First-principles data

formula, symmetry, case, theory, relative volume change [%]
Sc2RuIn, P4/mmm, pressurized to 3 GPa, r2SCAN, -2.803
BeZn2Te3, P3m1, at 2 GPa, HSE06, -3.552
BBr3, P63/m, at 2 GPa, HSE06+D3, -21.76
LaScNi2Sn2, P-3m1, at 3 GPa, r2SCAN, -3.069
TiCoAgCu, P4mm, pressurized to 2 GPa, r2SCAN, -1.344
AlB2N3, I-4m2, pressurized to 1.5 GPa, r2SCAN, -0.476
ordered Hf0.75Ti0.25P, P3m1, pressurized to 5 GPa, r2SCAN, -3.127
Al4CN2O, I-42m, at 6 GPa, r2SCAN, -2.954